We ran HSE06 hybrid DFT on Ga3AsTe3 [R3m] (at 6 GPa) and found that its electronic density of states near the Fermi level (within about 0.2 eV) is 0.260 states/eV per atom.